Simulation summary

r²SCAN predicts that orthorhombic PdNiMg<sub>2</sub>Ge<sub>2</sub> in Ibam has a shortest Ni–Ge distance of 2.41 Å, a shortest Pd–Ge distance of 2.58 Å and a shortest Mg–Ge distance of 2.74 Å.
r²SCAN gives monoclinic CoFeP<sub>4</sub> in P2/m a shortest Fe–P distance of 2.22 Å, a d<sub>NN</sub>(P–P) of 2.22 Å and a shortest Co–P distance of 2.26 Å.